Computed values

- Q³ α-cristobalite SiO2(101) surface (4.9 SiOH nm⁻²), band of the O-H stretch of OH bonded to B (one mode per cell) at the reacting site before the step B-O-H* + Hf(NMe2)4 → B-O-Hf(NMe2)3* + HNMe2 (earlier: BCl3 binds at O-H and loses Cl as HCl, then H2O replaces the grafted group's Cl with OH, releasing HCl (twice)), cell area 1.6 nm²: r²SCAN+rVV10 ⟨d⟩ of the stretching bonds 0.962 Å, longitudinal interatomic force constant (Cartesian IFC) of the bond 49.1 eV/Å²